DFT results

## tetragonal Rb$_{2}$N$_{3}$Br (I4/mmm, tetragonal)
r2SCAN results
ΔE$_{f}$: -0.77 eV/atom

## monoclinic TaScLi$_{4}$N$_{4}$ (P2/m, monoclinic)
r2SCAN results
ΔE$_{f}$: -1.22 eV/atom

## orthorhombic Zn$_{2}$Ir$_{2}$RuLi (Amm2, orthorhombic), spin-restricted
r2SCAN results
ΔE$_{f}$: -0.12 eV/atom

## trigonal ThLi$_{2}$As$_{2}$ (P$\bar{3}$m1, trigonal)
HSE06+D3 results
ΔE$_{f}$: -1.19 eV/atom

## LaZnGeO (P4/nmm)
r2SCAN results
ΔE$_{f}$: -1.75 eV/atom

## CaIrO3-type OsNaO$_{3}$, spin-restricted
r2SCAN results
ΔE$_{f}$: -1.33 eV/atom

## cubic Tl$_{3}$Ca (Pm$\bar{3}$m, cubic)
r2SCAN+rVV10 results
ΔE$_{f}$: -0.30 eV/atom

## Pa3Co2Ge3 (Cmcm)
r2SCAN results
ΔE$_{f}$: -0.49 eV/atom

## tetragonal RbSCN (P4/nmm, tetragonal)
r2SCAN+rVV10 results
ΔE$_{f}$: -0.53 eV/atom
measured: RbSCN (Pbcm): formation enthalpy -54 kcal/mol (thiocyanate)

## triclinic GaNb$_{4}$ScSi$_{3}$ (P$\bar{1}$, triclinic)
r2SCAN results
ΔE$_{f}$: -0.73 eV/atom

## orthorhombic Ga$_{2}$Nb$_{5}$ScSi$_{2}$ (Amm2, orthorhombic)
r2SCAN results
ΔE$_{f}$: -0.61 eV/atom

## trigonal Ge$_{3}$SeS$_{2}$ (P3m1, trigonal)
r2SCAN results
ΔE$_{f}$: -0.17 eV/atom

## tetragonal ZnCuCaSi$_{2}$ (I$\bar{4}$m2, tetragonal)
r2SCAN results
ΔE$_{f}$: -0.41 eV/atom

## Sr3SnSeS3 (Cm)
HSE06 results
ΔE$_{f}$: -1.83 eV/atom

## orthorhombic GaLiTeCl$_{2}$ (Pmn2$_{1}$, orthorhombic)
r2SCAN results
ΔE$_{f}$: -1.31 eV/atom

## Na3YF6 (Pmn21), no spin
r2SCAN results
ΔE$_{f}$: -3.51 eV/atom

## hexagonal GeNb$_{3}$Se$_{3}$ (P6$_{3}$/m, hexagonal)
PBEsol results
ΔE$_{f}$: -0.77 eV/atom

## SrNiCuGe (R3m)
PBEsol results
ΔE$_{f}$: -0.35 eV/atom

## chalcopyrite CuGaS2 (I-42d)
HSE06+D3 results
ΔE$_{f}$: -0.73 eV/atom

## monoclinic Hf$_{3}$Na$_{4}$Se$_{14}$ (C2/c, monoclinic)
r2SCAN+rVV10 results
ΔE$_{f}$: -1.02 eV/atom

## tetragonal Li$_{8}$N$_{2}$Te (I4$_{1}$md, tetragonal)
HSE06 results
ΔE$_{f}$: -0.62 eV/atom

## rhombohedral TlHgNa$_{3}$ (R3m, rhombohedral)
r2SCAN results
ΔE$_{f}$: -0.17 eV/atom

## rutile-type CaCl$_{2}$
HSE06 results
ΔE$_{f}$: -2.58 eV/atom
measured: CaCl2 (hydrophilite, Pnnm): formation enthalpy -795.8 kJ/mol, or -2.749 eV/atom (298.15 K)

## monoclinic SrCs$_{2}$P$_{2}$O$_{7}$ (C2/c, monoclinic)
r2SCAN results
ΔE$_{f}$: -2.72 eV/atom